Task: estimate the RPBE at r2SCAN's lattice result for N on O's site next to interstitial H in HfO2 [Pca21] (charge -2, at a 4-fold site of O, C1 symmetry).
Answer: average distance between the defect H atom and 2 neighboring Hf atoms 2.004 Å and average distance between the defect N atom and 4 neighboring Hf atoms 2.119 Å